Within r²SCAN, one Cl atom captured by the B monovacancy in HfB2 (hafnium boride) (P6/mmm) (Cl next to 1 B) is found to have a nearest Cl–B separation of 1.75 Å and a Cl offset from the closest perfect-lattice B position (a vacancy) of 0.48 Å.